According to r2SCAN+rVV10, CsGeOS2Tl [C2/m, no. 12] has a volume of 27.4 Å³/atom.
At the r2SCAN+U level, MoO4W [Cmmm, no. 65] shows an electron density of states mass of 0.99 m_e, an effective density of conduction states at 300 K of 2.5e+19 per cm³, a distance to the next conduction band of its spin of 1.72 eV, a distance to the conduction bottom of the other spin of 1.02 eV, a hole mass of 1.6 m_e and a hole density of states mass of 1.6 m_e.
At the r2SCAN shifted to the HSE06 gap level, K2LiNaS2 [Ibam, no. 72] shows a refractive index at 589 nm (along a) of 1.91, a refractive index at 589 nm (along b) of 1.93 and a refractive index at 589 nm (along c) of 1.91.
According to DFT (r2SCAN), Fe2Ni5Si [Pbam, no. 55] has a magnetisation of 1.22 T and a spin polarisation at Fermi level of -62 %.